Simulation summary

Formula, Symmetry, System, Method, Result, expt.
zinc-blende SiGe, F-43m, -, DFT (r2SCAN), theoretical band gap 0.77 eV, "Si0.5Ge0.5 (alloy, amorphous): optical gap 1.45 eV (film, hydrogenated a-Si,Ge:H, about 50 at.% Ge, glow discharge, Tauc plot)"
(001) α-molybdenum disilicide surface, "I4/mmm, No. 139", thickness t = 15.7 Å, DFT-PBE, electron work function 4.46 eV, MoSi2 (I4/mmm): work function 4.73 eV
rock-salt RbF, Fm-3m, -, DFT-PBEsol, cell parameter a 5.609 Å, a = 5.64 Å (298 K)
(11-20) In2GaP3 surface, "P3m1, No. 156", thickness t = 8.1 Å, DFT-PBEsol, E_surf 0.67 J m-2, -